Relaxed structures from a DFT study of B on Si's site next to interstitial Cr in Si (Fd-3m)

They can include metastable forms, forms that only their symmetry keeps from distorting, and reference structures, such as a clean host or a free molecule. Many lattices were held, and may come from another functional. Learned potentials proposed many of the starting structures, and made any amorphous part.

A supercell with the defect (1 B, 1 Cr and 215 Si atoms, charge +1, net moment 4 μB), relaxed in r2SCAN:
217
Lattice="16.3327 0 0 0 0 16.3327 0 -16.3327 0" pbc="T T T"
Si 0.679 -15.655 0.683
Si 6.121 -15.653 0.676
Si 11.572 -15.657 0.684
Si 3.41 -12.926 0.688
Si 8.846 -12.932 0.682
Si 14.292 -12.937 0.681
Si 0.684 -10.204 0.683
Si 6.126 -10.206 0.682
Si 11.571 -10.208 0.679
Si 3.401 -7.483 0.685
Si 8.847 -7.486 0.681
Si 14.295 -7.481 0.667
Si 0.681 -4.763 0.677
Si 6.122 -4.763 0.685
Si 11.568 -4.768 0.683
Si 3.402 -2.041 0.68
Si 8.842 -2.045 0.686
Si 14.293 -2.042 0.682
Si 4.766 -14.294 2.046
Si 10.21 -14.292 2.042
Si 15.654 -14.294 2.044
Si 2.041 -11.567 2.045
Si 7.486 -11.569 2.041
Si 12.932 -11.57 2.039
Si 4.763 -8.845 2.042
Si 10.209 -8.846 2.04
Si 15.652 -8.838 2.043
Si 2.039 -6.12 2.045
Si 7.484 -6.124 2.043
Si 12.933 -6.127 2.04
Si 4.76 -3.4 2.046
Si 10.207 -3.404 2.044
Si 15.654 -3.404 2.042
Si 2.041 -0.683 2.045
Si 12.932 -0.683 2.044
Si 7.478 -0.68 2.05
Si 3.4 -15.654 3.406
Si 8.851 -15.654 3.407
Si 14.293 -15.656 3.404
Si 0.681 -12.932 3.404
Si 6.125 -12.93 3.403
Si 11.57 -12.93 3.403
Si 3.401 -10.204 3.404
Si 8.845 -10.206 3.401
Si 14.293 -10.211 3.403
Si 0.677 -7.472 3.413
Si 6.121 -7.484 3.405
Si 11.567 -7.485 3.401
Si 3.396 -4.758 3.41
Si 8.842 -4.763 3.405
Si 14.292 -4.765 3.404
Si 0.678 -2.043 3.407
Si 6.109 -2.039 3.417
Si 11.57 -2.045 3.405
Si 2.042 -14.291 4.765
Si 7.483 -14.293 4.762
Si 12.933 -14.291 4.762
Si 4.765 -11.566 4.761
Si 10.207 -11.567 4.76
Si 15.654 -11.575 4.77
Si 2.041 -8.84 4.764
Si 7.484 -8.844 4.763
Si 12.933 -8.844 4.759
Si 4.76 -6.121 4.766
Si 10.205 -6.124 4.763
Si 15.652 -6.105 4.786
Si 2.034 -3.398 4.777
Si 7.48 -3.4 4.768
Si 12.93 -3.405 4.765
Si 4.738 -0.681 4.789
Si 10.217 -0.682 4.772
Si 15.651 -0.681 4.769
Si 0.686 -15.656 6.127
Si 6.122 -15.654 6.127
Si 11.59 -15.654 6.135
Si 3.407 -12.93 6.12
Si 8.84 -12.926 6.118
Si 14.295 -12.948 6.134
Si 0.682 -10.207 6.122
Si 6.122 -10.203 6.125
Si 11.565 -10.2 6.117
Si 3.396 -7.477 6.129
Si 8.842 -7.482 6.125
Si 14.291 -7.487 6.127
Si 6.115 -4.757 6.129
Si 11.569 -4.768 6.124
Si 8.847 -2.042 6.126
Si 14.292 -2.048 6.128
Si 0.669 -4.729 6.161
Si 3.362 -2.035 6.164
Si 4.763 -14.29 7.486
Si 10.195 -14.304 7.467
Si 15.659 -14.31 7.505
Si 2.051 -11.563 7.476
Si 7.483 -11.566 7.485
Si 12.941 -11.557 7.467
Si 4.762 -8.839 7.485
Si 10.207 -8.842 7.485
Si 15.656 -8.848 7.487
Si 2.035 -6.112 7.49
Si 7.481 -6.119 7.487
Si 12.932 -6.125 7.485
Si 4.75 -3.397 7.493
Si 10.208 -3.404 7.481
Si 15.652 -3.348 7.541
Si 1.979 -0.683 7.549
Si 7.484 -0.683 7.487
Si 12.955 -0.681 7.508
Si 3.401 -15.655 8.842
Si 8.846 -15.654 8.849
Si 0.7 -12.936 8.83
Si 6.124 -12.931 8.846
Si 11.544 -12.905 8.794
Si 3.405 -10.206 8.845
Si 8.844 -10.204 8.843
Si 14.294 -10.212 8.848
Si 0.678 -7.482 8.848
Si 6.113 -7.472 8.848
Si 11.572 -7.486 8.846
Si 8.848 -4.762 8.845
Si 14.29 -4.76 8.842
Si 6.121 -2.042 8.849
Si 11.573 -2.045 8.836
Si 14.448 -15.797 8.889
Si 3.367 -4.73 8.856
Si 0.522 -1.9 9.007
Si 12.896 -14.292 10.115
Si 2.025 -14.309 10.204
Si 7.485 -14.293 10.207
Si 4.758 -11.574 10.206
Si 10.204 -11.569 10.212
Si 15.668 -11.586 10.194
Si 2.041 -8.846 10.204
Si 7.483 -8.837 10.206
Si 12.936 -8.847 10.206
Si 4.743 -6.105 10.206
Si 10.224 -6.11 10.205
Si 15.652 -6.117 10.207
Si 7.485 -3.403 10.206
Si 12.962 -3.366 10.196
Si 1.989 -3.349 10.208
Si 4.759 -0.68 10.21
Si 10.212 -0.691 10.197
B 15.664 -0.668 10.196
Si 0.64 -15.798 11.412
Si 14.424 -1.967 11.436
Cr 14.401 -15.678 11.46
Si 6.125 -15.655 11.567
Si 11.567 -15.662 11.567
Si 14.307 -12.954 11.556
Si 3.396 -12.946 11.567
Si 8.848 -12.937 11.569
Si 0.68 -10.211 11.566
Si 6.125 -10.21 11.567
Si 11.582 -10.218 11.562
Si 3.401 -7.485 11.568
Si 8.86 -7.482 11.564
Si 14.294 -7.484 11.565
Si 0.686 -4.76 11.568
Si 6.125 -4.766 11.567
Si 11.595 -4.74 11.563
Si 3.402 -2.048 11.569
Si 8.845 -2.041 11.568
Si 4.768 -14.291 12.928
Si 10.212 -14.295 12.933
Si 2.061 -11.557 12.919
Si 7.489 -11.569 12.928
Si 12.928 -11.594 12.934
Si 10.216 -8.852 12.928
Si 4.768 -8.843 12.927
Si 15.654 -8.847 12.924
Si 2.043 -6.124 12.928
Si 7.488 -6.128 12.928
Si 12.935 -6.119 12.923
Si 4.765 -3.405 12.931
Si 10.203 -3.412 12.921
Si 15.664 -3.367 12.897
Si 12.929 -0.762 12.933
Si 2.022 -0.681 12.906
Si 7.484 -0.682 12.929
Si 15.748 -14.294 12.964
Si 3.394 -15.652 14.271
Si 8.844 -15.656 14.29
Si 14.295 -15.663 14.295
Si 0.735 -12.906 14.316
Si 6.126 -12.93 14.29
Si 11.562 -12.937 14.299
Si 3.41 -10.199 14.295
Si 8.849 -10.208 14.289
Si 14.299 -10.218 14.28
Si 0.681 -7.485 14.287
Si 6.127 -7.485 14.292
Si 11.575 -7.485 14.285
Si 3.405 -4.767 14.291
Si 8.845 -4.768 14.293
Si 14.295 -4.74 14.263
Si 11.548 -2.075 14.313
Si 0.692 -2.046 14.286
Si 6.124 -2.044 14.291
Si 12.929 -14.295 15.65
Si 12.932 -8.851 15.645
Si 15.653 -6.109 15.634
Si 4.756 -0.681 15.643
Si 15.665 -0.693 15.649
Si 2.061 -14.304 15.667
Si 7.486 -14.291 15.652
Si 4.767 -11.567 15.652
Si 10.205 -11.567 15.655
Si 15.648 -11.57 15.656
Si 2.041 -8.842 15.652
Si 7.488 -8.846 15.651
Si 4.764 -6.125 15.654
Si 10.21 -6.128 15.651
Si 2.047 -3.405 15.652
Si 7.484 -3.403 15.654
Si 12.94 -3.413 15.658
Si 10.204 -0.675 15.657

A supercell with the defect (1 B, 1 Cr and 63 Si atoms, charge +1, net moment 4 μB), relaxed in r2SCAN:
65
Lattice="10.8884 0 0 0 0 10.8885 0 -10.8885 0" pbc="T T T"
Si 6.088 -10.359 0.516
Si 3.543 -1.965 0.54
Cr 3.528 -10.207 0.555
Si 0.676 -10.225 0.685
Si 3.42 -7.5 0.664
Si 8.85 -7.502 0.68
Si 0.711 -4.755 0.667
Si 6.131 -4.768 0.68
Si 8.846 -2.051 0.681
Si 10.216 -8.85 2.044
Si 2.039 -6.14 2.044
Si 7.507 -6.116 2.029
Si 4.777 -3.372 2.003
Si 10.207 -3.417 2.035
Si 2.045 -0.759 2.042
Si 7.464 -0.68 2.022
Si 4.842 -8.843 2.087
Si 3.401 -10.225 3.411
Si 8.84 -10.211 3.389
Si 0.678 -7.493 3.408
Si 6.18 -7.459 3.431
Si 3.415 -4.754 3.371
Si 8.85 -4.764 3.413
Si 0.656 -2.074 3.428
Si 6.131 -2.05 3.398
Si 2.04 -8.851 4.76
Si 7.5 -8.861 4.778
Si 4.76 -6.106 4.772
Si 10.21 -6.127 4.763
Si 2.049 -3.417 4.765
Si 7.485 -3.4 4.769
Si 4.774 -0.694 4.764
Si 10.188 -0.679 4.785
Si 0.694 -10.213 6.135
Si 6.127 -10.218 6.13
Si 3.405 -7.502 6.124
Si 8.846 -7.481 6.126
Si 0.671 -4.763 6.123
Si 6.12 -4.734 6.149
Si 3.403 -2.052 6.127
Si 8.812 -2.039 6.159
Si 4.769 -8.861 7.5
Si 10.194 -8.86 7.473
Si 2.055 -6.115 7.466
Si 7.489 -6.109 7.481
Si 4.764 -3.356 7.534
Si 10.202 -3.398 7.486
Si 2.063 -0.682 7.509
Si 7.427 -0.693 7.546
Si 8.843 -10.218 8.848
Si 0.653 -7.458 8.792
Si 6.142 -7.491 8.832
Si 3.404 -4.768 8.843
Si 8.821 -4.733 8.849
Si 0.685 -2.05 8.842
Si 3.567 -10.358 8.884
Si 5.969 -1.914 9.002
Si 1.997 -8.842 10.13
Si 7.473 -8.86 10.205
Si 4.782 -6.133 10.192
Si 10.198 -6.105 10.209
Si 2.079 -3.372 10.196
Si 7.438 -3.355 10.207
B 4.778 -0.672 10.194
Si 10.21 -0.693 10.2

A supercell with the defect (1 B, 1 Cr and 63 Si atoms, charge +1, net moment 4 μB), relaxed in HSE06:
65
Lattice="10.8884 0 0 0 0 10.8885 0 -10.8885 0" pbc="T T T"
Si 6.098 -10.36 0.514
Si 3.543 -1.964 0.541
Cr 3.532 -10.195 0.552
Si 0.669 -10.225 0.687
Si 3.418 -7.501 0.665
Si 8.849 -7.5 0.68
Si 0.712 -4.755 0.669
Si 6.13 -4.768 0.679
Si 8.846 -2.054 0.682
Si 10.213 -8.849 2.046
Si 2.038 -6.143 2.044
Si 7.507 -6.115 2.028
Si 4.779 -3.37 2.003
Si 10.209 -3.419 2.034
Si 2.038 -0.764 2.048
Si 7.469 -0.685 2.022
Si 4.851 -8.843 2.095
Si 3.398 -10.226 3.418
Si 8.838 -10.212 3.39
Si 0.676 -7.494 3.41
Si 6.184 -7.453 3.439
Si 3.413 -4.754 3.369
Si 8.849 -4.764 3.413
Si 0.65 -2.078 3.434
Si 6.131 -2.049 3.399
Si 7.501 -8.862 4.778
Si 2.039 -8.849 4.762
Si 4.76 -6.102 4.772
Si 10.209 -6.126 4.764
Si 2.05 -3.42 4.763
Si 7.486 -3.4 4.769
Si 4.775 -0.696 4.766
Si 10.187 -0.68 4.785
Si 0.693 -10.214 6.136
Si 6.127 -10.219 6.131
Si 3.404 -7.501 6.125
Si 8.845 -7.481 6.126
Si 0.671 -4.763 6.124
Si 3.402 -2.055 6.127
Si 6.119 -4.733 6.15
Si 8.811 -2.039 6.161
Si 4.773 -8.858 7.496
Si 10.194 -8.86 7.47
Si 2.056 -6.114 7.465
Si 7.489 -6.11 7.48
Si 4.766 -3.357 7.534
Si 10.203 -3.399 7.485
Si 2.062 -0.687 7.504
Si 7.428 -0.695 7.546
Si 8.842 -10.218 8.847
Si 0.645 -7.453 8.787
Si 6.14 -7.491 8.832
Si 3.404 -4.768 8.844
Si 8.82 -4.733 8.85
Si 0.684 -2.05 8.843
Si 3.57 -10.361 8.873
Si 5.969 -1.917 9.003
Si 1.99 -8.842 10.119
Si 7.477 -8.857 10.201
Si 4.782 -6.134 10.191
Si 10.199 -6.102 10.209
Si 2.08 -3.371 10.194
Si 7.438 -3.356 10.205
B 4.785 -0.668 10.188
Si 10.208 -0.694 10.199

A supercell with the defect (1 B, 1 Cr and 63 Si atoms, charge +1, net moment 4 μB), relaxed in PBEsol:
65
Lattice="10.8884 0 0 0 0 10.8885 0 -10.8885 0" pbc="T T T"
Si 6.069 -10.362 0.518
Si 3.558 -1.95 0.526
Cr 3.512 -10.214 0.571
Si 0.697 -10.229 0.68
Si 3.425 -7.519 0.659
Si 8.853 -7.508 0.681
Si 0.718 -4.754 0.666
Si 6.13 -4.768 0.678
Si 8.844 -2.047 0.682
Si 10.228 -8.855 2.04
Si 2.046 -6.151 2.037
Si 7.509 -6.117 2.027
Si 4.778 -3.365 2
Si 10.207 -3.418 2.033
Si 2.054 -0.773 2.033
Si 7.457 -0.675 2.02
Si 4.857 -8.855 2.069
Si 3.408 -10.228 3.389
Si 8.839 -10.208 3.384
Si 0.68 -7.493 3.407
Si 6.176 -7.454 3.43
Si 3.416 -4.753 3.364
Si 8.85 -4.764 3.415
Si 0.655 -2.073 3.429
Si 6.134 -2.051 3.4
Si 2.045 -8.857 4.747
Si 7.497 -8.862 4.777
Si 4.756 -6.102 4.775
Si 10.211 -6.128 4.762
Si 2.05 -3.419 4.765
Si 7.486 -3.401 4.771
Si 4.773 -0.693 4.759
Si 10.183 -0.675 4.787
Si 0.699 -10.211 6.134
Si 6.123 -10.219 6.131
Si 3.404 -7.509 6.122
Si 8.845 -7.479 6.126
Si 0.668 -4.763 6.124
Si 3.402 -2.048 6.128
Si 6.116 -4.727 6.155
Si 8.807 -2.038 6.164
Si 4.763 -8.867 7.507
Si 10.194 -8.863 7.475
Si 2.057 -6.117 7.464
Si 7.487 -6.108 7.481
Si 10.2 -3.399 7.487
Si 4.765 -3.344 7.543
Si 2.063 -0.678 7.516
Si 7.42 -0.695 7.554
Si 0.654 -7.455 8.795
Si 6.144 -7.494 8.83
Si 3.406 -4.769 8.842
Si 0.684 -2.052 8.84
Si 3.565 -10.363 8.904
Si 8.843 -10.219 8.851
Si 8.814 -4.728 8.851
Si 5.95 -1.89 9.023
Si 2.015 -8.855 10.116
Si 7.467 -8.865 10.211
Si 4.781 -6.139 10.192
Si 10.196 -6.101 10.211
Si 2.084 -3.366 10.196
Si 7.429 -3.345 10.205
B 4.764 -0.654 10.209
Si 10.215 -0.692 10.202

A supercell with the defect (1 B, 1 Cr and 63 Si atoms, charge +1, net moment 4 μB), relaxed in RPBE:
65
Lattice="10.8884 0 0 0 0 10.8885 0 -10.8885 0" pbc="T T T"
Si 6.08 -10.359 0.519
Si 3.551 -1.96 0.532
Cr 3.51 -10.214 0.573
Si 0.689 -10.227 0.681
Si 3.423 -7.51 0.661
Si 8.852 -7.506 0.68
Si 0.715 -4.755 0.667
Si 6.131 -4.768 0.678
Si 8.845 -2.049 0.681
Si 10.224 -8.854 2.041
Si 2.043 -6.148 2.039
Si 7.508 -6.117 2.027
Si 4.778 -3.368 2.003
Si 10.207 -3.419 2.034
Si 2.045 -0.776 2.042
Si 7.461 -0.678 2.022
Si 4.86 -8.849 2.076
Si 3.406 -10.228 3.398
Si 8.84 -10.209 3.386
Si 0.679 -7.493 3.407
Si 6.179 -7.452 3.434
Si 3.415 -4.754 3.366
Si 8.849 -4.764 3.414
Si 0.651 -2.077 3.433
Si 6.134 -2.05 3.4
Si 2.043 -8.855 4.751
Si 7.499 -8.862 4.778
Si 4.758 -6.102 4.774
Si 10.211 -6.128 4.763
Si 2.051 -3.419 4.766
Si 7.486 -3.401 4.771
Si 4.774 -0.694 4.761
Si 10.184 -0.676 4.788
Si 0.698 -10.212 6.134
Si 6.126 -10.219 6.131
Si 3.405 -7.506 6.122
Si 8.846 -7.479 6.126
Si 0.669 -4.763 6.123
Si 3.403 -2.049 6.127
Si 6.116 -4.729 6.153
Si 8.809 -2.038 6.162
Si 4.766 -8.863 7.503
Si 10.195 -8.862 7.474
Si 2.057 -6.116 7.464
Si 7.487 -6.108 7.481
Si 10.201 -3.399 7.486
Si 4.766 -3.348 7.54
Si 2.063 -0.68 7.512
Si 7.423 -0.694 7.55
Si 8.843 -10.219 8.849
Si 0.65 -7.452 8.792
Si 6.143 -7.493 8.83
Si 3.405 -4.768 8.842
Si 0.684 -2.05 8.84
Si 3.564 -10.358 8.892
Si 8.815 -4.729 8.851
Si 5.959 -1.9 9.013
Si 2.006 -8.847 10.113
Si 7.471 -8.863 10.208
Si 4.782 -6.136 10.191
Si 10.195 -6.101 10.21
Si 2.08 -3.369 10.195
Si 7.433 -3.348 10.205
B 4.772 -0.662 10.2
Si 10.213 -0.693 10.201
